Within ωB97M-V//r2SCAN+rVV10, the reaction O-H* + RuCpEt(CO)2 → O-RuEt(CO)2* + CpH (RuCpEt(CO)2 = dicarbonyl(cyclopentadienyl)(ethyl)ruthenium) at a full inhibitor layer of (dimethylamino)trimethylsilane (bound by SiMe3(NMe2) + H* → SiC3H9* + C2H7N; 2.8 per nm²), less one molecule per cell, on a-SiO2 with a surface OH coverage of 4.1 per nm² (1.45 nm² cell) (remark: not checked against measurements; one patch of a glass that a learned potential made; the slab has a lower form) is found to have an ETS relative to the separated reactants of 1.25 eV, a reaction barrier from the adsorbed state of 2.02 eV, an ETS(inhibited) − ETS(uninhibited), each at its best site of 0.67 eV, a final-state energy with products adsorbed, relative to reactants at infinite separation of 0.60 eV and a ΔE, separated reactants → separated products of 1.63 eV.

Within r2SCAN, a freestanding NW (wire axis ∥ [100], D = 0.43 nm) of Rh [Fm-3m] (4 atoms per repeat) is found to have a bond deficit of the ideal cut normalised to the bulk bond count (r_cut = 3.23 Å) of 58 % and a fraction of undercoordinated atoms in the ideal bulk-cut structure of 100 %.

Within PBEsol on rescaled r2SCAN geometries, a self-supporting film (orientation (100), thickness 0.72 nm) of NiAl [Pm-3m] (5 atomic layers, both faces Al-terminated, with 6.1 Cl atoms/nm² adsorbed in an ordered layer on the top face, 300 K, current along [011]) (remark: not checked against measurements) is found to have a ballistic Landauer conductance per unit width at μ − EF = -0.2 eV of 9.37 G₀/nm, a ballistic Landauer conductance per unit width at μ − EF = -0.1 eV of 8.36 G₀/nm, a ballistic Landauer conductance per unit width at μ − EF = +0.1 eV of 8.95 G₀/nm and a ballistic Landauer conductance per unit width at μ − EF = +0.2 eV of 9.49 G₀/nm.

P42/nmc-phase Hf0.5Zr0.5O2 whose cation sites are 18.8% Dy and whose O sites are 4.69% vacant, the vacancies compensating the dopant (stress-free, one quasi-random Hf13Zr13Dy6O61 cell) was studied in PBEsol (remark: the same calculation in r2SCAN+rVV10 missed its lab check; the tetragonal cell is distorted, and is tetragonal only on average; nearer to cubic than to tetragonal), where its tr(ε^S)/3 (static, relative) equals 31.1, its smallest eigenvalue of the static εr tensor at zero strain change equals 28.0, its intermediate principal static dielectric constant (strain-clamped) equals 28.5 and its highest principal static k value at fixed strain equals 36.9.

the first intermediate in the aqueous cleavage of the Si-O bond of Si(CH2SiH3)(OH)2-OSiH3 (a cluster model of a low-k film or a silane's monolayer) by HF (3 further explicit waters, etchant at 1 mol/L, associative path; at this point: adduct) was studied in B3LYP-D4/C-PCM, where its Si–O_LG distance (LG: leaving group) equals 1.743 Å, its Si–F bond distance (new bond) equals 1.802 Å and its angle between the newly formed bond and the leaving-group bond equals 175 deg.

gaseous Ru(EtCp)Et (name: ethyl(ethylcyclopentadienyl)ruthenium) was studied in ωB97X-D3(BJ), where its Hirshfeld partial charge on ruthenium equals 0.29 e, its Hirshfeld charge of the ethylcyclopentadienyl group equals -0.14 e and its Hirshfeld partial charge on the ethyl (Et) ligand equals -0.15 e.

[Ti(NO2)(OH)3(H2O)] in water (octahedral, singlet, ligand bound by 2 O; ligand, in any protonation state: nitrite) was studied in ωB97M-V/SMD//B3LYP-D4 with 12 explicit outer waters, where its summed IAO partial charge of the outer waters equals 0.24 e.

BaCuP [P63/mmc] (r2SCAN structure) was studied in r2SCAN, where its ρλ along the a axis at constant λ equals 88.1 ×10⁻¹⁶ Ω m², its ρλ along the c axis at constant λ equals 177 ×10⁻¹⁶ Ω m² and its constant-mean-free-path ρλ (harmonic mean over the three principal axes) equals 106 ×10⁻¹⁶ Ω m².

O on As's site in zinc-blende GaAs [F-43m] (neutral, 1 unpaired electron, O relaxed off the site, 1e20 defects/cm³) was studied in HSE06 (partly with r2SCAN force constants) + T-matrix and Boltzmann transport (remark: the same calculation in r2SCAN missed its lab check; leaves out scattering by the defect's spin or reorientation), where its ⟨τph-def⁻¹⟩ at 0.5 THz equals 0.093 ns⁻¹, its ⟨τph-def⁻¹⟩ at 1 THz equals 2.3 ns⁻¹, its ⟨τph-def⁻¹⟩ at 1.5 THz equals 33 ns⁻¹, its ⟨τph-def⁻¹⟩ at 2 THz equals 65 ns⁻¹, its ⟨τph-def⁻¹⟩ at 3 THz equals 68 ns⁻¹ and its ⟨τph-def⁻¹⟩ at 4 THz equals 12 ns⁻¹.

Within r2SCAN, an O atom (bonded to 2 In and 2 Zn; 2.63 Å from the defect) at an O vacancy (charge +2; the missing O was bonded to 1 In, 1 Ga and 1 Zn; nearest metals Zn at 2.2 Å, Ga at 2.5 Å, In at 2.7 Å, Ga at 3.2 Å and In at 3.4 Å) in a-InGaZnO4 (cooling rate 3 K/ps) (remark: not checked against measurements; a learned potential made the glass; without the cell's charged background, about 0.2 eV higher per unit of positive charge; with the core hole its sign may differ) is found to have an initial-state ΔBE(O 1s) vs. the O mean in the defect-free film of 0.57 eV and a defect-induced initial-state shift in the O 1s binding energy of the same atom of 0.60 eV.

Within r2SCAN+rVV10, the reaction N-H* + RuCpEt(CO)2 → N-Ru(C5H5)(CO)2* + C2H6 (RuCpEt(CO)2 = dicarbonyl(cyclopentadienyl)(ethyl)ruthenium) on amorphous Si3N4 film surface with NH2 and NH site densities of 4.3 and 4.3 nm⁻², respectively (1.16 nm² cell) (remark: its edge-sharing tetrahedra may be unusually reactive; one patch of a glass that a learned potential made; the slab has a lower form) is found to have a product-state length of the newly formed Ru–N bond of 1.95 Å.

SiH3* → SiH2* + H* on Ni/Si-terminated NiSi(111) was studied in harmonic transition-state theory on r2SCAN+rVV10//rev-vdW-DF2 (remark: the same calculation in rev-vdW-DF2 missed its lab check on barriers), where its decadic logarithm of the forward rate coefficient in s⁻¹ at 200 °C equals 9.4, its decadic logarithm of the forward rate coefficient in s⁻¹ at 300 °C equals 9.9, its decadic logarithm of the forward rate coefficient in s⁻¹ at 400 °C equals 10.3 and its log10(k_rev/s⁻¹) at 300 °C, per site at unit coverages equals 5.9.

the •Ge≡Ge3 defect near the SiO2/Ge(001) interface (0.7 Å into the Ge from interface 1, total charge +1, reaction: Ge-H + H in a bond of the channel → bare Ge + H2) was studied in HSE06 (remark: one path at one site in one model; not checked against measurements), where its energy of the initial state with respect to a lone neutral dangling bond, a free H2 molecule and a hole at the Ge VBM equals 0.30 eV, its ΔETS relative to a lone neutral dangling bond, H2 gas and a hole at Ev of Ge equals 1.17 eV and its E_final − [E(isolated DB⁰) + E(H2, gas) + E(h⁺ at Ge VBM)] equals 0.42 eV.

The reaction [C2H6N]* + RuCp2 → C5H5* + [C2H6N]Ru(C5H5) (RuCp2 = bis(cyclopentadienyl)ruthenium) at a full inhibitor layer of bis(dimethylamino)dimethylsilane (bound by SiMe2(NMe2)2 → SiC4H12N* + C2H6N*; 1.1 per nm²), less one molecule per cell, on bare TiN(100) (1.78 nm² cell) was studied in rev-vdW-DF2//r2SCAN+rVV10 (remark: not checked against measurements; from a constrained structure, not a true saddle), where its ETS relative to the separated reactants equals 3.55 eV and its reaction barrier from the adsorbed state equals 4.24 eV.

Within ωB97X-D3(BJ), gaseous SiEt2 (name: diethylsilicon) is found to have an E_ZPE of 3.531 eV.

Within CCSD(T)//PBE0-D3(BJ), the gas-phase reaction SnH2(CO) → SnH2 + CO (remark: not checked against measurements) is found to have a bond dissociation enthalpy at 298 K of 36.9 kJ/mol.